First-principles data

tetragonal ScRbO2(110) in #122 (8.4 Å thick) was studied in r2SCAN+D3(BJ), where its E_vac − E_VBM equals 4.4 eV.
Within PBEsol, the (11-20) surface of Pb3SnS3Se in R3m (4.2 Å film) is found to have an E_vac − E_VBM of 4.7 eV.
A sheet of ZrS2Br2 was studied in HSE06, where its E_vac − E_VBM equals 6.8 eV.
The Mo_Te^0 defect (next to 1 Mo and 2 W) in a sheet of MoW2S4Te2 (supercell size: 27 atoms) was studied in HSE06 (remark: doubtful), where its E_vac − E_VBM equals 4.6 eV.
tetragonal silver orthosilicate(001) in #86 (4.6 Å thick) was studied in HSE12s, where its E_vac − E_VBM equals 6.7 eV.
monoclinic Bi2Te2Se(010) in #11 (10.8 Å thick) was studied in HSE06 (remark: doubtful: the cell's symmetry or starting geometry may have kept it from a lower structure), where its E_vac − E_VBM equals 5.5 eV.
Within LDA+U, a 2D sheet of uranyl metaborate is found to have an E_vac − E_VBM of 8.5 eV.
monoclinic MoYN3(010) in #11 (7.3 Å thick) was studied in LDA, where its E_vac − E_VBM equals 4.3 eV.
A 2D sheet of monoclinic Mo4WS10 in #8 (2L) was studied in r2SCAN (remark: doubtful), where its E_vac − E_VBM equals 5.6 eV.
Within r2SCAN+rVV10, trigonal Mn2PbCl6(11-20) in #162 (12.9 Å thick) is found to have an E_vac − E_VBM of 6.4 eV.
Within MGGAC, the (100) surface of Li3BrI2 in Imm2 (10.9 Å film) is found to have an E_vac − E_VBM of 7.2 eV.
Within HSE06, tetragonal RhCs2F4Cl2(100) in #139 (6.9 Å thick) is found to have an E_vac − E_VBM of 7.6 eV.
Within r2SCAN+D3(BJ), double perovskite IrZnLa2O6(010) (5.7 Å thick) is found to have an E_vac − E_VBM of 4.8 eV.
Within HSE06, monoclinic WScN3(001) in #11 (15.0 Å thick) is found to have an E_vac − E_VBM of 6.1 eV.
The (001) surface of BaAgInP2 in C2/m (9.1 Å film) was studied in r2SCAN+D4, where its E_vac − E_VBM equals 3.0 eV.
Within r2SCAN, rhombohedral CdMgS2(11-20) in #160 (8.1 Å thick) is found to have an E_vac − E_VBM of 6.4 eV.